Simulation summary

1. zinc-blende InP in F-43m, In on P's site, charge -1, spin 1/2, about Cs symmetry, nucleus: In with 3 P at 2.54 to 2.56 Å and 1 In at 2.79 Å, 2.79 Å from the atom with the most spin: DD-PBE0 on HSE06 geometries (remark: the isotropic part lacks core polarization) isotropic hyperfine coupling constant a<sub>iso</sub> for ¹¹⁵In 911 MHz, anisotropic ¹¹⁵In hyperfine interaction constant b (A∥ = a + 2b) 101 MHz
2. bixbyite In<sub>2</sub>O<sub>3</sub>, C<sub>O</sub> center, charge +3, spin 1/2, about C1 symmetry, nucleus: In with 6 O at 2.13 to 2.20 Å, 6.4 Å from the atom with the most spin: DD-PBE0 on HSE06 geometries (remark: this charge is never the stable one; the isotropic part lacks core polarization) isotropic hyperfine coupling constant a<sub>iso</sub> for ¹¹⁵In 67.3 MHz, anisotropic ¹¹⁵In hyperfine interaction constant b (A∥ = a + 2b) 2.02 MHz